| formula | space group | system | theory | remark | result |
|---|---|---|---|---|---|
| tetragonal BrSbSr₂ | I4₁/amd | - | r2SCAN | - | hole mass (harmonic mean over directions) 0.460 m_e; shear modulus (Hill average) 17.44 GPa; Young's modulus (Hill average) 42.89 GPa; elastic constant C11 76.35 GPa; elastic constant C12 12.81 GPa; elastic constant C13 10.64 GPa |
| orthorhombic CaO₄Tl₂ | Cmcm | neutral Tl vacancy defect, relative to the pure elements, supercell of 42 atoms | PBEsol | doubtful | formation energy 5.34 eV |
| tetragonal Ag₃AlGa₂S₆ | I4̄ | - | r2SCAN | - | hole mass (harmonic mean over directions) 0.686 m_e |
| tetragonal HfSc₂TiZr₄ | P4/mmm | neutral He interstitial, relative to the pure elements, supercell of 32 atoms | PBEsol | - | formation energy 1.98 eV |